Computed values

## Hf<sub>3</sub>ZrN<sub>3</sub> [I-43m]
r2SCAN results
remark: the magnetic order is undecided
magnetic moment: 0.07 μ_B/atom

## MgZn<sub>4</sub>Te<sub>5</sub> [I-4]
HSEsol results
magnetic moment: 0.00 μ_B/atom

## Sm-124 (Ba2SmCu4O8)
r2SCAN results
remark: 4f moments left out
magnetic moment: 0.00 μ_B/atom

## W<sub>17</sub>O<sub>47</sub> [P2/m]
HSE06 results
magnetic moment: 0.03 μ_B/atom

## Ga2Mo3O12 [Pbcn]
r²SCAN+U+rVV10 results
magnetic moment: 0.00 μ_B/atom

## Ga<sub>2</sub>Te<sub>2</sub>Se [Cc]
r²SCAN+rVV10 results
magnetic moment: 0.00 μ_B/atom

## Lu<sub>2</sub>WO<sub>6</sub> [P2/c]
r2SCAN results
magnetic moment: 0.00 μ_B/atom

## V<sub>8</sub>Be [I4/mmm]
r2SCAN results
remark: the magnetic order is undecided
magnetic moment: 0.00 μ_B/atom

## Zr6NiBi2 [P-62m]
r2SCAN results
magnetic moment: 0.00 μ_B/atom

## PtAg<sub>3</sub> [Pm-3m]
r2SCAN results
magnetic moment: 0.00 μ_B/atom

## Li<sub>3</sub>Ca<sub>2</sub>SbO<sub>6</sub> [C2/m]
r²SCAN0 results
magnetic moment: 0.00 μ_B/atom

## Ag<sub>2</sub>CdSnTe<sub>3</sub>S [Cm]
r2SCAN results
magnetic moment: 0.00 μ_B/atom

## PaV3O6 [R3]
r2SCAN results
magnetic moment: 0.20 μ_B/atom

## Cd4BeIn2Te8 [I-4m2]
r²SCAN+rVV10 results
magnetic moment: 0.00 μ_B/atom

## Rb<sub>2</sub>W<sub>3</sub>O<sub>9</sub>(TeO<sub>3</sub>) [P31c]
r²SCAN+rVV10 results
magnetic moment: 0.00 μ_B/atom

## PbSc2S4 [Pnma]
HSE06 results
magnetic moment: 0.00 μ_B/atom

## phase II Na<sub>2</sub>SO<sub>4</sub>
r²SCAN+rVV10 results
magnetic moment: 0.00 μ_B/atom

## KAuSn [C2/m]
r2SCAN results
magnetic moment: 0.00 μ_B/atom

## K<sub>2</sub>TeO<sub>3</sub> [P-3]
HSE06 results
magnetic moment: 0.00 μ_B/atom

## CuHg2BSe4 [I-4]
r²SCAN+rVV10 results
magnetic moment: 0.00 μ_B/atom

## AsTe2 [C2/m]
rev-vdW-DF2 results
magnetic moment: 0.00 μ_B/atom

## FePd7 [I4/mmm]
r2SCAN results
magnetic moment: 0.72 μ_B/atom

## Fe<sub>2</sub>Pt [I4<sub>1</sub>/amd]
r2SCAN results
magnetic moment: 2.12 μ_B/atom

## SrCaTi<sub>2</sub>Ge<sub>2</sub>O<sub>10</sub> [P2<sub>1</sub>]
r²SCAN+rVV10 results
magnetic moment: 0.00 μ_B/atom